Calculated properties

Ag2S3 in Fdd2, (100) face, 12.0 Å thin film; HSE06 hybrid DFT; E_vac − E_VBM: 6.06 eV
Mg2Ga2S5 in P-3m1, sheet, 1 layer; HISS; E_vac − E_VBM: 6.48 eV
Mg2AgAlSe4 in I-42m, (100) face, 11.9 Å thin film; HSEsol; E_vac − E_VBM: 6.53 eV
HgZn3S3Te in P3m1, (11-20) face, 6.0 Å thin film; DFT-LDA; E_vac − E_VBM: 5.80 eV
CoCl3 in R-3, nanosheet, thickness of 3 layers; HSE06 hybrid DFT; E_vac − E_VBM: 8.27 eV
barite-type TlO4Cl, (001) face, 3.7 Å thin film; r2SCAN meta-GGA; E_vac − E_VBM: 7.63 eV
Ga2Ti2O7 in P21/c, (010) face, 14.7 Å thin film; HSEsol; E_vac − E_VBM: 8.45 eV
SbSeCl in R-3m, nanosheet, thickness of 5 layers; TASK (remark: doubtful); E_vac − E_VBM: 6.46 eV
KRhSe2 in P-3m1, (10-10) surface, 6.6 Å film; HSE06 hybrid DFT; E_vac − E_VBM: 4.96 eV
Zn2ZrF8 in C2/m, (001) surface, 4.3 Å film; GGA-PBEsol; E_vac − E_VBM: 8.38 eV
Cd4ZnSe2Te3 in Imm2, (010) surface, 8.8 Å film; r2SCAN meta-GGA; E_vac − E_VBM: 5.58 eV
KTe in P63/mmc, (11-20) face, 13.9 Å thin film; HSE06 hybrid DFT; E_vac − E_VBM: 4.30 eV
MgHgTe2 in Pmn21, (100) face, 6.9 Å thin film; GGA-PBEsol; E_vac − E_VBM: 5.27 eV
SrHfP2 in R3m, (11-20) face, 7.6 Å thin film; GGA-PBEsol; E_vac − E_VBM: 3.53 eV
CaSn2Se3 in C2/m, (010) surface, 19.0 Å film; r2SCAN+rVV10; E_vac − E_VBM: 4.99 eV
InAlSe2 in P-1, (100) surface, 14.8 Å film; HISS; E_vac − E_VBM: 5.29 eV
Al2AsBi in I-42d, (110) face, 8.5 Å thin film; TPSS; E_vac − E_VBM: 4.80 eV
K2Li2SnTe4 in Fmm2, (110) face, 17.3 Å thin film; MVS; E_vac − E_VBM: 5.97 eV
WMoTe4 in Cmm2, sheet, 2 layers; rVV10; E_vac − E_VBM: 4.92 eV
Y3CuO6 in P-1, (110) face, 5.8 Å thin film; HISS; E_vac − E_VBM: 7.20 eV
ScBi2SbTe6 in Pm, nanosheet, 1 layer thick; HISS (remark: doubtful); E_vac − E_VBM: 5.80 eV
NaFeGe2O6 pyroxene, (110) face, 13.1 Å thin film; DFT-LDA (remark: not the ground state); E_vac − E_VBM: 6.65 eV
Ba2TiSe4, (100) film, about 7 Å thick (on the ordered crystal's own axes); GGA-PBEsol (remark: doubtful: the smearing may have much effect on the result); E_vac − E_VBM: 4.20 eV
YAsS4 in P-1, nanosheet, 1 layer thick; HLE17; E_vac − E_VBM: 8.28 eV
NaCd4P3 in R-3m, (11-20) face, 8.6 Å thin film; TM; E_vac − E_VBM: 4.62 eV
Mo2SeTe3 in P2/m, sheet, 4 layers; HSE12; E_vac − E_VBM: 5.32 eV
IrSbTe in P213, (001) face, 9.6 Å thin film; HSE06 hybrid DFT; E_vac − E_VBM: 5.08 eV
KPdH in Cmcm, (100) face, 8.2 Å thin film; DFT-LDA; E_vac − E_VBM: 3.56 eV
Tl4InBr5 in I4/m, (100) face, 20.7 Å thin film; DFT-LDA; E_vac − E_VBM: 5.49 eV
MgCuP in P4/nmm, (001) face, 12.2 Å thin film; DFT-LDA; E_vac − E_VBM: 3.30 eV
PBr5 in Pbcm, (001) face, 8.4 Å thin film; r2SCAN meta-GGA; E_vac − E_VBM: 6.31 eV
LaScAgGa in F-43m, (110) face, 5.1 Å thin film; r2SCAN meta-GGA; E_vac − E_VBM: 2.76 eV